Simulation summary

[rev-vdW-DF2] Cd3Hg5O8 (P1), at 4 GPa: computed energy gap = 0.60 eV